a-InGaZnO$_{4}$ (low density, 5.53 g/cc), O atom (bonded to 1 Ga and 2 Zn; 3.81 Å from the defect) at an O vacancy (charge +2; the missing O was bonded to 1 In, 2 Ga and 1 Zn; nearest metals Ga at 2.1 Å, Ga at 2.2 Å, In at 2.5 Å, Zn at 2.8 Å and Ga at 3.7 Å) by LAK on r²SCAN geometries (remark: such values missed their lab check; a learned potential made the glass; the sign means little, as η is near 1) => nuclear quadrupole coupling constant C_Q of ¹⁷O 3.80 MHz